Crystal, Symmetry, Case, Theory, Remark, Result
AlCu2Ga5Gd2, Amm2, -, HSE, doubtful, spin polarisation near the Fermi level -5.26 %
AgCo4Ti5, P4/mmm, "+1.5% [110] uniaxial strain, lateral dimensions fixed", GGA-PBEsol, doubtful, spin polarisation near the Fermi level 12.75 %
Hf5Os4Co, P4/mmm, -3% biaxial strain in the (001) plane, HSEsol, doubtful, spin polarisation near the Fermi level 30.86 %
Magnéli phase O17V9, -, "(001)-plane biaxial strain: +1.5%, cell clamped out of plane", r²SCAN, -, "spin polarisation near the Fermi level 99.88 %; mean in-plane stress, positive in tension 7.044 GPa"
EuPd4Sn4Sr, P4mm, -, r²SCAN, -, spin polarisation near the Fermi level 40.02 %; largest spin moment on one atom 6.488 μB
ErZrBi, P4/nmm, -, HSE, -, spin polarisation near the Fermi level -79.62 %; largest spin moment on one atom 2.255 μB
Br6Cs2KV, Fm-3m, -, GGA-PBEsol, -, spin polarisation near the Fermi level 100 %; largest spin moment on one atom 1.865 μB
La2CrCo3P4, P-4m2, -, GGA-PBEsol, -, spin polarisation near the Fermi level 14.90 %; largest spin moment on one atom 2.002 μB
FeHf3Ir2, P4/mmm, "(001)-plane biaxial strain: +2.4%, cell clamped out of plane", DFT-LDA, -, spin polarisation near the Fermi level 24.42 %; largest spin moment on one atom 1.113 μB
C2Cr, P6/mmm, -, DFT-LDA, not the ground state, spin polarisation near the Fermi level 27.53 %
CuFeGa2Ir2Ti2, P-4m2, "P-4m2 ordering, 67% unlike pairs", r²SCAN, doubtful, spin polarisation near the Fermi level 13.15 %; largest spin moment on one atom 1.886 μB
FeWS2Se2, C2/m, on the lattice of SnWS2Se2, DFT-LDA, doubtful, spin polarisation near the Fermi level -46.04 %